First-principles data

Compound; Space group; Theory; Remark; Bulk over shear modulus; Longitudinal sound speed [km/s]; Transverse sound speed [km/s]; Mean sound speed [km/s]; Debye temperature [K]; Minimum lattice thermal conductivity [W/(m K)]
cubic AgSc₅Te₈; F4̄3m, cubic; r2SCAN+rVV10; -; 3.92; 3.68; 1.60; 1.81; 171; 0.39
hexagonal YbCuSi; P6₃/mmc, hexagonal; r2SCAN meta-GGA; metallic, and in good metals electrons carry most of the heat; 1.70; 4.28; 2.45; 2.73; 306; 0.73